Sc2NiPd [P4/mmm] by RPA@PBEsol (remark: doubtful: it includes the strain energy of another functional's geometry) → formation energy -0.7 eV/atom